DFT results

When AlMnPtRh in F-43m, #216 (in the MnCoPtAl lattice) is calculated with PBEsol, the density of electronic states g(E) within roughly 0.2 eV on either side of the Fermi level is 0.485 states/eV per atom, the average Fermi velocity is 4.371 10⁵ m/s, the spin polarization near the Fermi level is -20.15 % and the largest local magnetic moment (spin contribution) is 3.613 Bohr magnetons. We ran optB86b-vdW on AlCo2NiPt2 in P4mm, #99 and found that its density of electronic states g(E) within roughly 0.2 eV on either side of the Fermi level is 1.010 states/eV per atom, its spin polarization near the Fermi level is -46.79 % and its largest local magnetic moment (spin contribution) is 1.844 Bohr magnetons. We ran N12 on C4CaY in Cmmm, #65 and found that its density of electronic states g(E) within roughly 0.2 eV on either side of the Fermi level is 0.154 states/eV per atom. When AlCoRhZr in F-43m, #216 is calculated with vdW-DF2 (remark: not the ground state), the density of electronic states g(E) within roughly 0.2 eV on either side of the Fermi level is 0.439 states/eV per atom, the average Fermi velocity is 3.506 10⁵ m/s, the spin polarization near the Fermi level is 61.58 % and the largest local magnetic moment (spin contribution) is 0.901 Bohr magnetons.